First-principles data

At the rev-vdW-DF2//r2SCAN+rVV10 level, the reaction [C5H13O2Si]* + Ru(PhEt)(Et-chd) → [C5H13O2Si]Ru(PhEt)* + Et-chd (Ru(PhEt)(Et-chd) = (1-ethyl-1,4-cyclohexadiene)(ethylbenzene)ruthenium) at a full inhibitor layer of trimethoxy(propyl)silane (bound by Si(nPr)(OMe)3 + H* → SiC5H13O2* + CH4O; 2.8 per nm²) on a-SiO₂ (4.1 OH/nm²) (1.45 nm² cell) (remark: not checked against measurements; from a constrained structure, not a true saddle; one patch of a glass that a learned potential made; the constraint may raise the top; the slab has a lower form; the true top may be higher) shows a TS energy relative to separated reactants of 2.42 eV. At the HSE06-D3(BJ)//r2SCAN+rVV10 level, the reaction [C6H7N]* + MoO2Cl2 → [C6H7N]·MoO2Cl2 at a full inhibitor layer of aniline (bound by aniline → aniline*; 0.9 per nm²) on a-Al₂O₃ (F coverage: 7.2 nm⁻²) (1.11 nm² cell) (remark: not checked against measurements; one patch of a glass that a learned potential made; the slab has a lower form) shows a TS energy relative to separated reactants of 0.42 eV, an activation barrier from the adsorbed state of 1.51 eV, a ΔE_rxn (separated reactants → adsorbed products) of 0.41 eV and a ΔEr for non-interacting reactants going to non-interacting products of 1.55 eV. At the r2SCAN on r2SCAN+rVV10 geometries level, the reaction Ga-O + H2 → Ga-H + H-O of one molecule with one Ga-O bond in vitreous InGaZnO₄ (at one 2.11 Å bond picked as typical, with the attacked Ga bonded to 5 O, and the leaving O to 1 Zn, 2 In and 1 Ga at angles of 98°, 110° and 139° to the bond) (remark: barely checked against measurements; a learned potential made the glass; other bonds change too; probably about 0.2 eV too low, to judge by coupled cluster on molecules; the search is unsure in glasses with a metal; reducing the cations instead may be far more favourable) shows an ETS (vs. free gas + empty glass) of 2.30 eV and a barrier height from the molecule's lowest-energy configuration adjacent to the bond of 1.84 eV. According to r2SCAN+rVV10, the reaction MoCl5 → MoCl5* (between the inhibitors) at a full inhibitor layer of 1-octanethiol (bound by OctSH → C8H17S* + ½ H2; 5.9 per nm²), less one molecule per cell, on pristine Mo(110) (1.54 nm² cell) (remark: not checked against measurements; the inhibitors move aside, over an unknown barrier; the reference layer relaxed to a lower form; the top may be a constrained point on the way into the layer) has a TS energy relative to separated reactants of -0.55 eV. According to rev-vdW-DF2//r2SCAN+rVV10, the reaction O-[C3H9Si]* + HfCp2Cl2 → O-Hf(C5H5)2Cl* + [C3H9Si]Cl (HfCp2Cl2 = dichlorobis(cyclopentadienyl)hafnium) at a full inhibitor layer of (dimethylamino)trimethylsilane (bound by SiMe3(NMe2) + H* → SiC3H9* + C2H7N; 2.5 per nm²) on amorphous HfO2 with 6.7 OH per nm² (1.19 nm² cell) (remark: not checked against measurements; a higher saddle may lie on the way; an unconfirmed saddle; one patch of a glass that a learned potential made) has a TS energy relative to separated reactants of 2.81 eV and an activation barrier from the adsorbed state of 3.47 eV. At the ωB97M-V//r2SCAN+rVV10 with a CCSD(T) cluster correction level, the reaction SiH2(g) + CH3* → CH2(SiH3)* (insertion in a surface bond) at a surface Si atom on otherwise H-covered (0001) surface of 4H-SiC (a neighbouring Si bears H, 0.98 nm² cell) (remark: not checked against measurements; a structure isn't fully relaxed) shows a transition state energy with respect to the isolated reactants of 0.73 eV. According to HSE06-D3(BJ)//r2SCAN+rVV10, the reaction [C5H7O2]* + HfCp(NMe2)3 → NMe2* + [C5H7O2]Hf(C5H5)(NMe2)2 (HfCp(NMe2)3 = (cyclopentadienyl)tris(dimethylamido)hafnium) at a full inhibitor layer of acetylacetone (enol) (bound by Hacac + NH2* → C5H7O2* + NH3; 3.4 per nm²), less one molecule per cell, on a-Si₃N₄ with an areal density of 4.3 per nm² for NH₂ and 4.3 per nm² for NH (1.16 nm² cell) (remark: not checked against measurements; from a constrained structure, not a true saddle; its edge-sharing tetrahedra may be unusually reactive; one patch of a glass that a learned potential made; the slab has a lower form) has a TS energy relative to separated reactants of 3.70 eV and an activation barrier from the adsorbed state of 4.58 eV. At the rev-vdW-DF2//r2SCAN+rVV10 level, the reaction Mo(C6H6)2 → C12H11Mo* + H* (by C-H scission) at a full inhibitor layer of acetic acid (bound by AcOH → C2H3O2* + ½ H2; 7.4 per nm²), less one molecule per cell, on pristine W(110) (1.48 nm² cell) (remark: not checked against measurements; a higher saddle may lie on the way; a lower path may exist; a spectator ligand has slipped on or left its metal; a structure isn't fully relaxed) shows a TS energy relative to separated reactants of 4.24 eV and an inhibitor-induced shift in transition-state energy (inhibited minus uninhibited surface, each at its best site) of 7.44 eV. According to ωB97M-V//r2SCAN+rVV10, the reaction [C4H9O3P]H* + Ru(EtCp)2 → [C4H9O3P]Ru(EtCp)* + EtCpH (Ru(EtCp)2 = bis(ethylcyclopentadienyl)ruthenium) at a full inhibitor layer of butylphosphonic acid (bound by BuPO3H2 + OH* → PC4H10O3* + H2O; 4.7 per nm²), less one molecule per cell, on a-Ta₂O₅ (4.7 OH/nm²) (1.27 nm² cell) (remark: not checked against measurements; from a constrained structure, not a true saddle; one patch of a glass that a learned potential made; the reference layer relaxed to a lower form; the slab has a lower form) has a TS energy relative to separated reactants of 0.44 eV and an activation barrier from the adsorbed state of 1.32 eV. At the rev-vdW-DF2//r2SCAN+rVV10 level, the reaction O-H* + Ru(tmm)(CO)3 → O-Ru(CO)3(tmm·H)* (Ru(tmm)(CO)3 = tricarbonyl(trimethylenemethane)ruthenium) at a full inhibitor layer of acetylacetone (enol) (bound by Hacac + OH* → C5H7O2* + H2O; 2.8 per nm²) on OH-covered Cu₂O(100) (5.6 bridging OH per nm²), a model for native Cu oxide (1.43 nm² cell) (remark: not checked against measurements; a higher saddle may lie on the way; from a constrained structure, not a true saddle; the true top may be higher) shows a TS energy relative to separated reactants of 2.72 eV, an activation barrier from the adsorbed state of 3.07 eV and an inhibitor-induced shift in transition-state energy (inhibited minus uninhibited surface, each at its best site) of 2.32 eV. At the optB88-vdW//r2SCAN+rVV10 level, the reaction HfCp(NMe2)3 → Hf(C5H5)(NMe2)2* + NMe2* (HfCp(NMe2)3 = (cyclopentadienyl)tris(dimethylamido)hafnium) at a full inhibitor layer of 1-hexyne (bound by BuCCH → C6H9* + ½ H2; 6.1 per nm²), less one molecule per cell, on pristine Cu(111) (1.48 nm² cell) (remark: not checked against measurements; a surface atom is drawn up, over an unknown barrier; from a constrained structure, not a true saddle) shows a TS energy relative to separated reactants of 3.52 eV, an activation barrier from the adsorbed state of 4.46 eV and an inhibitor-induced shift in transition-state energy (inhibited minus uninhibited surface, each at its best site) of 3.91 eV. According to r2SCAN+rVV10, the reaction Si-C + NH3 → Si-NH2 + H-C of one molecule with one Si-C bond in amorphous hydrogenated silicon carbide (a-SiC:H) containing 42 at.% hydrogen (Si₄₀C₄₄H₆₀ model) (at one 1.9 Å bond picked as typical, with the attacked Si bonded to 4 C, and the leaving C to 2 H and 2 Si at angles of 106°, 108° and 109° to the bond) (remark: barely checked against measurements; the glass is a bond-switching model; probably about 0.2 eV too low, to judge by coupled cluster on molecules) has an ETS (vs. free gas + empty glass) of 3.62 eV and a barrier height from the molecule's lowest-energy configuration adjacent to the bond of 3.66 eV. According to optB88-vdW//r2SCAN+rVV10, the reaction [C4H9S]* + Hf(MeCp)2Me(OMe) → Me* + [C4H9S]Hf(MeCp)2(OMe) (Hf(MeCp)2Me(OMe) = methoxo(methyl)bis(methylcyclopentadienyl)hafnium) at a full inhibitor layer of butanethiol (bound by BuSH → C4H9S* + ½ H2; 5.7 per nm²), less one molecule per cell, on pristine Ru(0001) (1.57 nm² cell) (remark: not checked against measurements; from a constrained structure, not a true saddle) has a TS energy relative to separated reactants of 3.01 eV and an activation barrier from the adsorbed state of 4.02 eV. According to rev-vdW-DF2 on r2SCAN+rVV10 geometries, the reaction Si-H + HF → Si-F + H2 of one molecule with one Si-H bond in hydrogenated amorphous silicon carbonitride (SiCN:H) with 39% H (modelled as Si36N22C28H54) (lowest found in a search over such bonds) (remark: barely checked against measurements; the glass is a bond-switching model; probably about 0.2 eV too low, to judge by coupled cluster on molecules) has an ETS (vs. free gas + empty glass) of 0.50 eV. According to PBE0-D3(BJ) on r2SCAN+rVV10 geometries, the reaction Si-Si + H2O → Si-OH + H-Si of one molecule with one Si-Si bond in a-Si:H with C_H = 10 at.% (simulation cell: H₁₂Si₁₀₈) (at one 2.45 Å bond picked for a low transition state, with the attacked Si bonded to 1 H and 3 Si, and the leaving Si to 4 Si at angles of 109°, 119° and 122° to the bond) (remark: barely checked against measurements; a learned potential made the glass; some cells of the glass have a lower form; probably about 0.2 eV too low, to judge by coupled cluster on molecules) has an ETS (vs. free gas + empty glass) of 0.49 eV. At the r2SCAN+rVV10 level, the reaction As-As + H2O → As-OH + H-As of one molecule with one As-As bond in amorphous As2Se3 (mean over 3 typical bonds) (remark: barely checked against measurements; a learned potential made the glass; probably about 0.2 eV too low, to judge by coupled cluster on molecules; many such bonds gave no path; at some sites the attacked bond doesn't fully break; at some sites a higher saddle may lie on the way) shows an ETS (vs. free gas + empty glass) of 1.85 eV and a barrier height from the molecule's lowest-energy configuration adjacent to the bond of 2.31 eV.